Task: estimate the PET-OMAD-S (machine-learned potential) result for Sn4Ge10SiC (space group Pm) (remark: doubtful: the cell and its end members may not have kept one structure).
Answer: E_mix (ref. Sn₂Ge₅Si and Sn₂Ge₅C, both Pm) -60.61 meV per atom